DFT results

monoclinic VLi2F6(20-1) (C2/m) by HSE06, as a correction to r²SCAN+rVV10 => IP (HSE06) 9.13 eV, depth of the HSE06 conduction band edge below the vacuum level at the most stable surface 5.86 eV